{"formula": "Cmcm ScGe(010) on I41/amd Sn(100)", "xc": "r²SCAN+rVV10", "separation work [J/m²]": 1.59, "shortest interfacial contact distance [Å]": 2.99, "junction contact potential [eV]": -1.20}
{"formula": "Si(110)/NbRh3 interface", "xc": "DFT (r2SCAN)", "energy per unit interface area [J/m²]": -0.83}
{"formula": "rhombohedral KLaO2(0001) with a cubic ZrO2(111) overlayer", "xc": "r²SCAN+rVV10 with HSE06 band edges", "valence band offset ΔE_v (positive if lower in the substrate) [eV]": -3.96, "conduction band offset ΔE_c (positive if lower in the substrate) [eV]": -4.09}
{"formula": "CdTe(001)/Tl interface", "xc": "DFT (r2SCAN)", "energy per unit interface area [J/m²]": 0.19}
{"formula": "hexagonal Ti5Si3(0001) on a cubic CeO2(111) substrate", "xc": "r²SCAN+rVV10", "remark": "this method failed a lab check: work of separation", "separation work [J/m²]": 2.60}
{"formula": "Pb0.5Ba0.5SnO3/Ag0.5K0.5TaO3 heterojunction, coherently strained to (001)-oriented SrSnO3", "xc": "a dielectric-dependent hybrid + SOC", "valence band offset ΔE_v (positive if lower in the second layer) [eV]": -0.117, "calculated E_g(first layer) [eV]": 3.112, "calculated E_g(second layer) [eV]": 3.552}
{"formula": "Ga0.8125Al0.1875Sb/AlSb heterojunction, coherently strained to (001)-oriented AlSb", "xc": "HSE06 + SOC", "conduction band offset ΔE_c (positive if lower in the first layer) [eV]": 0.436, "valence band offset ΔE_v (positive if lower in the second layer) [eV]": 0.416, "calculated E_g(first layer) [eV]": 0.691, "calculated E_g(second layer) [eV]": 1.543}
{"formula": "orthorhombic ZrGe2(001) on orthorhombic RuAl2(111)", "xc": "r²SCAN+rVV10 with HSE06 band edges", "remark": "this method failed a lab check: a barrier's change between two metals on one substrate", "φ_Bn [eV]": 0.89, "φ_Bp [eV]": -0.30}
{"formula": "Si(001)/ErSi interface, with segregated Te", "xc": "r²SCAN with HSE06 band edges", "remark": "this method failed its lab check; 4f levels left out", "φ_Bn [eV]": 0.35, "φ_Bp [eV]": 0.77}
{"formula": "amorphous Sc0.6Ti0.4O1.24N0.31 on GaN", "xc": "DFT (r2SCAN)", "remark": "a learned potential made the glass", "density of the dielectric [g/cc]": 3.693, "high-frequency dielectric constant of the insulator": 5.086}
{"formula": "a-Al0.6Mg0.4O1.3 deposited on WS2 monolayer", "xc": "r²SCAN with hybrid band edges", "remark": "a learned potential made the glass; this method failed its lab check", "conduction band discontinuity (insulator minus the semiconductor) [eV]": 2.429, "valence band discontinuity (barrier for holes from the semiconductor into the insulator) [eV]": 2.337}
{"formula": "4H-SiC(000-1)/ZrGa interface", "xc": "r²SCAN with HSE06 band edges", "remark": "this method failed its lab check", "φ_Bn [eV]": 1.94, "φ_Bp [eV]": 1.20}